| formula | symmetry | system | method | remark | result |
|---|---|---|---|---|---|
| In2O3 in the amorphous state | - | O atom (bonded to 4 In; 2.76 Å from the defect) at an O vacancy (charge +2; the missing O was bonded to 4 In; nearest metals In at 2.4 Å, In at 2.4 Å, In at 2.4 Å, In at 2.5 Å and In at 3.1 Å) | HSE06 on r2SCAN geometries | such values missed their lab check; a learned potential made the glass | ¹⁷O NMR quadrupolar coupling parameter C_Q 4.14 MHz |
| TiTaN2 | I41/amd | point defect Sn_Ta, an ordered alloy | optB86b-vdW on r2SCAN geometries | not checked against measurements | solution energy of Sn relative to bulk Sn and bulk Ta 5.09 eV |